First-principles data

When a W atom (in F5W; bonded to 5 F, and to O of the surface) of the adsorbed product of the step O-H* + WF6 → O-WF5* + HF on 4H-SiC(0001), with one OH on each top Si atom (coverage 1.02 per nm²) is calculated with r²SCAN ΔSCF on r²SCAN+rVV10 geometries (remark: not checked against measurements; an idealized termination; the product may have lower forms; less sure, as electrons probably drifted into a level that the hole pulls down; less sure for a transition metal in a compound), the W 4f7/2 XPS peak shift in binding energy, referenced to W with 6 bonded F neighbours in WF6 vapour is -4.13 eV and the final-state relaxation contribution to the W 4f7/2 chemical shift from tungsten bonded to 6 fluorine atoms in the free WF6 molecule is -2.85 eV.
When an O atom (bonded to 2 Ga and 2 Zn; 2.53 Å from the defect) at interstitial H (charge +1; as a hydroxyl; nearest metals Ga at 2.4 Å, Ga at 2.4 Å, Zn at 2.6 Å, Zn at 2.7 Å and In at 2.8 Å) in a-In–Ga–Zn–O with cation ratio In:Ga:Zn = 1:2:1 is calculated with HSE06 on r²SCAN geometries (remark: such values missed their lab check; a learned potential made the glass; the sign means little, as η is near 1), the ¹⁷O C_Q is 1.40 MHz.
We ran harmonic transition-state theory on optB88-vdW//rev-vdW-DF2 on the SiH2CH3–H bond-breaking step SiH3CH3* → SiH2CH3* + H* on Si-terminated Mo3Si(110) with 7.4 CH3 nm⁻² preadsorbed (supercell area of 1.35 nm²) (remark: the same calculation in rev-vdW-DF2 missed its lab check on clean surfaces' barriers; the layer rearranges into a higher form than its reference, and a lower one may exist; the layer has a lower arrangement that the search missed) and found that its log10(kf/s⁻¹) at 200 °C is 10.8, its log10(kf/s⁻¹) at 300 °C is 11.2 and its log10(kf/s⁻¹) at 400 °C is 11.5.
We ran rev-vdW-DF2 on r²SCAN+rVV10 geometries on the reaction Si-Si + HCl → Si-Cl + H-Si of one molecule with one Si-Si bond in a-Si:H (10% H, H12Si108 cell) (lowest obtained in a survey of bonds of the same type) (remark: barely checked against measurements; a learned potential made the glass; some cells of the glass have a lower form; probably about 0.2 eV too low, to judge by coupled cluster on molecules; the molecule may have easier ways to react; the attacked bond doesn't fully break) and found that its relative TS energy ΔETS (w.r.t. the gas-phase reactant and guest-free glass) is -0.09 eV.
When Al impurity at the fcc Ir Σ9 (114)[1-10] symmetric tilt GB (solute in place of Ir, solute density per area 3.19 nm⁻²) is calculated with r2SCAN (remark: a lower structure may exist), the d_min(Al-Ir) is 2.51 Å, the minimum Al-Al internuclear distance is 2.72 Å, the Bader charge of the Al solute is 2.24 e and the grain boundary expansion relative to the clean boundary, measured along the boundary normal is -0.08 Å.
When CH3CH2O on Cl-precovered Ru(0001) (5.9 Cl/nm²) (supercell area of 1.02 nm²) is calculated with optB88-vdW//rev-vdW-DF2 (remark: the same calculation in rev-vdW-DF2 missed its lab check on clean surfaces), the E_form (ref. CH4(g), H2O(g), H2(g)) is 0.97 eV and the ΔΔE_ads vs. clean surface (positive = weaker binding) is 0.35 eV.
We ran DD-RSH-CAM on a Pd-for-Ge substitution in triclinic ordered GeSe0.75S0.25 [P-1] (ordered alloy, Wyckoff 2i, site coordination 1 S + 2 Se, d_avg = 2.53 Å) (remark: may be too deep; less sure for a partly filled d or f shell) and found that its (0/−) charge transition level above the VBM is 0.47 eV, its (0/−) charge transition level below the CBM is 0.94 eV, its (−/2−) charge transition level above the VBM is 0.89 eV and its (−/2−) charge transition level below the CBM is 0.52 eV.
We ran r2SCAN on the bound vacancy–iodine pair in cubic Mo [Im-3m] (I coordination: 14 Mo, incl. E_f(vacancy), I source: I2 gas) (remark: not checked against measurements) and found that its energy of solution ΔE_sol (ZPE not included) is 3.57 eV and its dissolution energy including zero-point vibrational energy is 3.59 eV.
When the reaction Sn* + F* + HNMe2(g) → Sn(NMe2)* + HF(g) at a top Sn atom (originally bonded to 5 O and 1 F) on fluorine-terminated rutile SnO2(110) at 9.3 F nm⁻² (1.29 nm² supercell) is calculated with r²SCAN+rVV10 (remark: not checked against measurements; a ligand is more a radical than an anion; electrons also move or pair; its electronic state is in doubt; sensitive to the slab's thickness), the reaction energy of ligand uptake is -0.14 eV.
We ran r²SCAN on HSE06 geometries on an Al-for-Si substitution next to a Ti-for-Hf substitution in tetragonal HfSiO4 [I41/amd] (charge 0, spin 1/2, about Cs symmetry, nucleus: O with 1 Al at 1.83 Å, 1 Ti at 2.12 Å and 1 Hf at 2.41 Å, with the most spin) (remark: in a test radical the isotropic part was over 25% off the all-electron value) and found that its isotropic hyperfine interaction with the oxygen-17 nucleus is -90.8 MHz and its electron–nuclear dipolar coupling constant T for ¹⁷O (A∥ = A_iso + 2T) is -111 MHz.
We ran HSE06 on a Ga-for-Al substitution next to an Y-for-Al substitution in sapphire (Al2O3) (charge +1, spin 1/2, about C1 symmetry, nucleus: O with 2 Al at 1.86 to 1.94 Å, 1 Ga at 1.94 Å and 1 Y at 2.13 Å, 2.32 Å from the atom with the most spin) and found that its p contribution to the site's PAW-sphere spin magnetisation is 0.114 electrons.
We ran r2SCAN on an In atom (bonded to 6 O; 3.31 Å from the defect) at an O vacancy holding one H (charge +1; as H on metal; the missing O was bonded to 2 In and 1 Ga; nearest metals Ga at 1.7 Å, In at 2.2 Å, In at 2.3 Å, In at 3.6 Å and In at 3.7 Å) in a-In-Ga-O (cation ratio In:Ga = 1:1) (remark: not checked against measurements; a learned potential made the glass; without the cell's charged background, about 0.2 eV higher per unit of positive charge; with the core hole its sign may differ) and found that its ΔEB(In 1s, initial state) with respect to the pristine-film In average is 0.19 eV and its initial-state In 1s core-level binding energy shift relative to the same atom in the defect-free structure is -0.02 eV.
When a Zn atom (bonded to 4 O; 3.98 Å from the defect) at an O vacancy with one H 2.1 Å away (charge -1; as H on metal; the missing O was bonded to 1 In, 1 Ga and 1 Zn; the metals nearest to the vacant site are Zn at 1.5 Å, Ga at 1.6 Å, In at 2.4 Å, Ga at 3.1 Å and Zn at 3.3 Å) in a-In–Ga–Zn–O with cation ratio In:Ga:Zn = 1:3:2 is calculated with HSE06 on r²SCAN geometries (remark: such values missed their lab check; a learned potential made the glass; the structure isn't a minimum in HSE06; metals trap two of the electrons, and in HSE06 such forms are almost never as stable as charge +1), the C_Q (e²qQ/h) of ⁶⁷Zn is 13.2 MHz.
When an O atom (bonded to 1 In, 1 Ga and 1 Zn; 2.63 Å from the defect) at an O vacancy holding one H (charge +1; as H on metal; the missing O was bonded to 1 In and 2 Ga; nearest metals Ga at 1.7 Å, Ga at 2.1 Å, In at 2.5 Å, Ga at 3.0 Å and Zn at 3.6 Å) in a-In–Ga–Zn–O with cation ratio In:Ga:Zn = 3:2:1 is calculated with HSE06 on r²SCAN geometries (remark: such values missed their lab check; a learned potential made the glass), the ¹⁷O C_Q is 6.06 MHz.
When a recoiling S atom in MoS2 (2H polytype, bonded to 3 Mo, 150-atom cell at 0 K, at r2SCAN+rVV10's lattice, kicked along [-1 0.04 0.96 0.42], 4° from pointing at a bonded neighbour, on a line that passes 0.2 Å from the Mo atom 2.4 Å ahead, one trajectory after a recoil of 24.8 eV) is calculated with r2SCAN (remark: not checked against measurements), the total formation energy of the relaxed residual defects is 6.05 eV.
We ran r²SCAN on r²SCAN+rVV10 geometries on a free-standing (010) film of 6 cation layers cut from polar orthorhombic (Pca21) Hf0.5Zr0.5O2 (polar axis c, Hf and Zr in alternate planes, with 1 × (O replaced by NH) on each face per 27 Å² cell) (remark: not checked against measurements; the bare film is only metastable) and found that its E_sub per O replaced by NH (referenced to the clean slab, NH3 consumed, H2O formed, negative if favored) is 1.169 eV.